DFT results

An Au-for-Ir substitution (AuIr) (next to 1 Cr and 11 Ir) in Ir8Cr (space group I4/mmm) (1 in 24) was studied in r²SCAN+rVV10+SOC (remark: doubtful: it includes the strain energy of another functional's geometry), where its substitution energy equals 1.16 eV.